Calculated properties

amorphous InGaZnO4 (cooled at 3 K/ps), metal atom (of those within 4 Å) whose 1s level changes most at an O vacancy (charge +2) / r²SCAN (remark: such values missed their lab check, which had only other elements; a learned potential made the glass; some sites include a lasting rearrangement of the glass) / 3-site mean of the magnitude of C_Q = eQV_zz/h for In-115 bound to 6 O: 228 MHz
amorphous In-Zn mixed oxide with a molar In-to-Zn ratio of 5:1, nearest metal to an H on metal at an O vacancy holding two H (charge +2) / LAK on r²SCAN geometries (remark: such values missed their lab check, which had only other elements; a learned potential made the glass; some sites include a lasting rearrangement of the glass) / average magnitude of C_Q = e²qQ/h for ¹¹⁵In over 4 sites where the species is In: 168 MHz / ¹¹⁵In nuclear quadrupole coupling constant C_Q (absolute value, minimum over 4 indium sites): 114 MHz / highest absolute value of C_Q(¹¹⁵In) across 4 sites occupied by indium: 275 MHz / standard deviation (1σ) of the magnitude of the ¹¹⁵In quadrupolar coupling constant C_Q over 4 In sites: 73 MHz